Calculated properties

We ran GFN1-xTB (tight binding) on rhombohedral Mo$_{4}$Se$_{7}$S [R3m] (remark: doubtful: it relaxed to a cell whose proportions differ from the given one's by over 8%) and found that its mixing enthalpy with respect to R3m MoS$_{2}$ and R3m MoSe$_{2}$ is -7.755 meV atom⁻¹.